First-principles data

compound, space group, case, theory, ΔE_sub [eV]
VCrIr6, No. 187, "palladium at the iridium position (Pd_Ir) (site 2 of 2), sublattice concentration 1/18", r2SCAN+rVV10, 0.78